Calculated properties

Al (Fm-3m), Ru-Ru pair (Ru on Al's site), periodic simulation cell of 108 sites by r2SCAN meta-GGA => distance between the two ruthenium atoms in the most energetically favorable arrangement found 4.83 Å